Simulation summary

optB86b-vdW run on rhombohedral B2O3 (R-3, No. 148) finished: formation energy per atom = -2.43 eV/atom; vs expt.: B2O3 (phase not stated): formation enthalpy -1263.6 kJ/mol (298 K)
r²SCAN run on WMn2Pt5 (Cmmm) finished: formation energy per atom = -0.43 eV/atom